Al-site-doped AlSb (F-43m) with 5.4×10²⁰ Be atoms per cm³ (3.12% of that sublattice), periodic array of neutral dopants, at the undoped r2SCAN+rVV10 lattice, no spin-orbit coupling by r²SCAN (remark: the same calculation in HSE06 missed its lab check) -> optical effective mass of the undoped host at the same hole concentration in the rigid-band approximation 0.417 m0, unscreened Drude plasma frequency of the pure host with equivalent rigid-band hole doping 1.33 eV
reaction AlH3(N(CH3)3)* → AlH2(N(CH3)3)* + H* on Al/Ni-terminated NiAl(110) precovered with 3.0 (EtCp) per nm², 1.64 nm² cell by rev-vdW-DF2 -> TS Al···H distance (bond cleavage) 2.67 Å, magnitude of the imaginary vibrational wavenumber at the saddle point, slab kept rigid 316 cm⁻¹, net QTAIM charge on the adsorbate in the transition state 0.33 e, ZPVE correction to the forward barrier height -0.05 eV
reaction Rh(C2H4)2(Cp)* + O* → Rh(C2H4)2* + cyclo[CH(O)CHCHCHCH]* on Rh(111) precovered with 5.1 O per nm², 1.57 nm² cell by RPBE//rev-vdW-DF2 (remark: only an estimate, as no saddle converged; the clean surface's cell may differ in width; the clean surface's value is doubtful; it binds differently on the clean surface) -> E<sub>TS</sub>(covered) − E<sub>TS</sub>(clean), both relative to the gas phase 0.28 eV
amorphous indium gallium zinc oxide with an atomic ratio of In:Ga:Zn = 2:1:3, O atom (bonded to 3 In and 1 Zn; 2.71 Å from the defect) at an O vacancy holding one H (charge -1; as H on metal; the missing O was bonded to 2 In and 2 Zn; nearest metals Zn at 1.5 Å, In at 1.7 Å, Zn at 2.1 Å, In at 2.5 Å and In at 3.5 Å) by HSE06 on r²SCAN geometries (remark: such values missed their lab check; a learned potential made the glass; it may ionize in a larger cell; metals trap two of the electrons, and in HSE06 such forms are almost never as stable as charge +1) -> ¹⁷O QCC (C_Q) 0.52 MHz
amorphous indium gallium zinc oxide with an atomic ratio of In:Ga:Zn = 3:2:1, O atom (bonded to 2 In and 1 Ga; 3.27 Å from the defect) at an O vacancy holding one H (charge +1; as H on metal; the missing O was bonded to 2 In and 2 Ga; nearest metals Ga at 1.8 Å, Ga at 2.1 Å, In at 2.5 Å, In at 2.6 Å and In at 3.6 Å) by r²SCAN (remark: not checked against measurements; a learned potential made the glass; without the cell's charged background, about 0.2 eV higher per unit of positive charge; with the core hole its sign may differ) -> O 1s BE shift (initial state only) vs. mean O BE of the defect-free film -0.80 eV, initial-state O 1s core-level binding energy shift relative to the same atom in the defect-free structure 0.12 eV
ZrSSe/PtSe<sub>2</sub> heterobilayer (top/bottom) in AbC/BaC stacking, upper layer S-Zr-Se bottom to top, sites lettered from the bottom, anions in capitals, strained to a common lattice by rev-vdW-DF2 with spin-orbit coupling (remark: not checked against measurements) -> valence band edge E<sub>v</sub> at the zone centre relative to the vacuum above the top surface -5.696 eV, projected weight of the highest-energy valence band state on layer 1 from the bottom 96 %, projected weight of the highest-energy valence band state on layer 2 from the bottom 4 %, CBM energy at the M point referenced to the top-surface vacuum level -5.395 eV, layer 1 contribution to the CBM (layers counted from the bottom) 2 %, layer 2 contribution to the CBM (layers counted from the bottom) 98 %
aminated monoclinic HfO2(001), with 3.8 bridging NH2 and 3.8 bridging OH per nm², then modified (added HF: 0.9 per nm²), recoil ejection of F from the surface, kick along the outward normal to the F atom, which has 2 F-Hf bonds to the surface and lies 1.60 Å below the highest atom, 1.06 nm² cell at 0 K, one trajectory after a recoil of 10.18 eV by r²SCAN molecular dynamics (remark: the fragment may still share charge with the slab where its flight was stopped) -> out-of-plane kinetic energy of the fluorine atom at 42.93 fs 4.80 eV, out-of-plane kinetic energy of the fluorine atom at 49.37 fs 4.40 eV, out-of-plane kinetic energy of the fluorine atom at 57.42 fs 3.98 eV, out-of-plane kinetic energy of the fluorine atom at 65.81 fs 3.64 eV, out-of-plane kinetic energy of the fluorine atom at 74.47 fs 3.42 eV
single Pt adatom on bare rutile TiO2(110), unreacted with the surface by HSE06+D3(BJ)//r²SCAN+rVV10 (remark: the same calculation in r2SCAN+rVV10 missed its lab check; depends on the slab's thickness) -> atomic binding energy to the surface, referenced to the atom in vacuum (positive if bound) 2.28 eV
SiO<sub>2</sub>/Si<sub>0.75</sub>Ge<sub>0.25</sub>(001) with the substrate at its relaxed lattice constant, O atom (bonded to 2 Si at 1.63 to 1.67 Å with an angle of 116°; 3.1 Å from the defect's centre; 0.4 Å into the amorphous SiO2 from the interface) at a Ge dangling bond (backed by two Si and one Ge) (charge +1; 1.8 Å into the Si0.75Ge0.25 from the interface) in a stack by HSE06 ΔSCF (remark: atoms' shifts narrowly missed their lab check; one small model of the interface; the alloy is an ordered stand-in) -> oxygen 1s binding energy minus its average over the interior of the amorphous SiO<sub>2</sub> lacking the defect -0.85 eV
amorphous gallium-zinc oxide (1:2 Ga:Zn), O vacancy holding one H (charge 0; as H on metal; the missing O was bonded to 1 Ga and 3 Zn; nearest metals Zn at 1.7 Å, Zn at 2.0 Å, Zn at 2.1 Å, Ga at 2.2 Å and Zn at 3.3 Å) by r²SCAN (remark: not checked against measurements; a learned potential made the glass; this form is never the stable one in HSE06) -> standard deviation of the full EPR spectrum due to In, Ga and H hyperfine splittings 23.6 mT, RMS field spread σ<sub>B</sub> of the whole In, Ga and H EPR hyperfine pattern about its center of gravity (largest single-nucleus contribution excluded) 2.7 mT, PR_spin (fraction of cell, ≈160 atoms) 0.077
amorphous indium-zinc oxide (1:1 In:Zn), O atom (bonded to 2 In and 2 Zn; to 2 In and 1 Zn without the defect; 2.70 Å from the defect) at an O vacancy with one H 2.2 Å away (charge -1; as H on metal; the missing O was bonded to 2 In and 1 Zn; the metals nearest to the vacant site are Zn at 1.7 Å, In at 1.7 Å, In at 1.9 Å, Zn at 3.1 Å and Zn at 3.5 Å) by HSE06 on r²SCAN geometries (remark: such values missed their lab check; a learned potential made the glass; it may ionize in a larger cell; metals trap two of the electrons, and in HSE06 such forms are almost never as stable as charge +1) -> ¹⁷O QCC (C_Q) -3.25 MHz
the aqueous oxidation of the Si-Si bond of SiH(OH)-SiH2 in the ring SiH(OH)(SiH2)5 (a cluster model of amorphous silicon) by peracetic acid, 3 further explicit waters, etchant at 1 mol/L, multistep oxidation by PBE0-D3(BJ)/SMD//B3LYP-D4 (remark: this method missed its lab check; in ωB97M-V/SMD it lies below a neighboring minimum, so is no barrier from that side) -> relative Gibbs free energy of TS1 (Si-O bond forming and 2 H transfers, 25 °C, separated reactants set to zero) 62.8 kJ mol⁻¹
clean niobium (110) surface, ordered monolayer of the amine C12H27N (R-NH2 → RNH2*, R = dodecyl) by BEEF-vdW on rev-vdW-DF2 geometries (remark: not checked against measurements; a small difference, which magnifies errors) -> ΔE per added molecule (3.72 → 4.34 molecules/nm², ΔE < 0 favorable) -2.0 eV, ΔE per added molecule (4.34 → 5.21 molecules/nm², ΔE < 0 favorable) -0.5 eV
H-covered diamond(001)-2×1, neutral S atom on C's site, 1.01 nm² cell by r²SCAN+rVV10 (remark: a carrier lies partly on the slab's underside; its electronic state is in doubt) -> mean bond length of S to its host neighbors in the fourth layer below a dimer row 1.69 Å, average bond length between a S atom in the sixth atomic layer and its host neighbors 1.72 Å, mean sulfur–host bond length in the ninth atomic layer 1.72 Å
diffusion of Hf along the (11-22)[1-100] symmetric tilt GB in hcp Ru by r²SCAN (remark: this method missed its lab check) -> E(substitutional Hf) − E(most stable Hf state there) 0.00 eV, energy of the Hf–vacancy complex on Ru sites above the most stable Hf configuration there 1.73 eV
diamond cubic Si in Fd-3m, complex of a substitutional tin atom and a substitutional tellurium atom, net spin 1 μB at charge +1 and 0 μB at charge 0 by DD-r²SCAN (remark: depends on the cell's size; such values missed their lab check) -> emission linewidth at 0 K for electron capture by the +1 charge state 0.05 eV, FWHM at 0 K of the luminescence from hole capture by a centre of charge 0 0.05 eV
yttrium aluminum garnet (Y<sub>3</sub>Al<sub>5</sub>O<sub>12</sub>), gold on the aluminum site, on the 24d site with 4 O neighbours at a mean 1.77 Å by r²SCAN with HSE06 band edges (remark: spin-orbit coupling matters here, and is left out; less sure for a partly filled d or f shell; the carriers may be the host's own; a charge may not be stable; the host's gap may be too narrow) -> double donor level (2+/+) above E<sub>v</sub> 0.68 eV, double donor level (2+/+) below E<sub>c</sub> 5.57 eV
hexafluoroacetylacetone (enol) adsorbed on α-cristobalite SiO2(101) with 4.9 F per nm², coverage 0.61 per nm², intact by rev-vdW-DF2//r²SCAN+rVV10 (remark: not checked against measurements) -> adsorption energy E<sub>ads</sub> (negative = exothermic) -0.41 eV
amorphous indium-gallium oxide (2:1 In:Ga), O atom (of a hydroxyl; neighbours In at 2.15 Å (which has 5 O), In at 2.20 Å (6 O), In at 2.25 Å (6 O); H at 0.986 Å; 0.99 Å from the defect) at interstitial H (charge +1; as a hydroxyl; nearest metals In at 2.5 Å, In at 2.7 Å, Ga at 2.7 Å, In at 2.7 Å and In at 2.9 Å) by LAK with a full core hole on r²SCAN geometries (remark: such values missed their lab check; a learned potential made the glass) -> defect-induced shift of the same atom's O K-edge onset 2.54 eV, shift in the center of gravity of the O K-edge absorption relative to the same atom without the defect 1.16 eV
gaseous ZrF4(PH3), name: tetrafluoro(phosphine)zirconium by B2GP-PLYP-D3(BJ)//ωB97X-D3(BJ) (remark: not checked against measurements) -> adiabatic electron affinity for forming the anion as weakly bound fragments 0.24 eV, vertical photodetachment energy of the anion (loosely associated fragments) 2.01 eV
CoSi<sub>2</sub> in Fm-3m, interstitial fluorine atom, another low site, F next to 2 Si, host Co displaced off the lattice sites, 1.07 Å from the nearest ideal Co site by r²SCAN+rVV10 on rescaled r²SCAN geometries (remark: not checked against measurements) -> relative energy above the r2SCAN lowest-energy site, where F has 2 Si nearest neighbors and host Co atoms are relaxed off their lattice sites, no ZPE 0.06 eV
WO3 in P21/c, Cd on W's site by DD-RSH-CAM -> r<sub>min</sub>(Cd–O), charge state q = +1 2.12 Å, magnitude of the Cd displacement from its lattice site for defect charge +1 0.35 Å, r<sub>min</sub>(Cd–O), charge state q = 0 2.10 Å, magnitude of the Cd displacement from its lattice site for defect charge 0 0.23 Å, r<sub>min</sub>(Cd–O), charge state q = -4 2.13 Å, magnitude of the Cd displacement from its lattice site for defect charge -4 0.10 Å
free-standing (100) slab of polar orthorhombic (Pca21) ZrO<sub>2</sub> with 6 cation layers, polar axis c, 1×2 cell, bare, doped with 2 Nd for Zr and 1 O vacancy per 51 Å² cell, dopants in the outermost cation layer by r²SCAN+rVV10 (remark: not checked against measurements; the doped film is only metastable) -> effective coordination number averaged over Nd sites 5.1, average Nd–ligand distance in the first coordination shell 2.347 Å, average Bader charge on the neodymium atoms 2.15 e, nearest-neighbor Nd–Nd distance 4.37 Å, min. V_O–Nd spacing 2.11 Å, mean change in the vectors of bonds distant from the dopant sites 0.04 Å
am-Ga<sub>2</sub>O<sub>3</sub>, Ga atom (bonded to 6 O; 3.83 Å from the defect) at an O vacancy (charge 0; the missing O was bonded to 3 Ga; nearest metals Ga at 1.4 Å, Ga at 1.5 Å, Ga at 2.8 Å, Ga at 3.2 Å and Ga at 3.3 Å) by HSE06 on r²SCAN geometries (remark: such values missed their lab check; a learned potential made the glass) -> ⁷¹Ga quadrupole coupling constant (C_Q) -22.2 MHz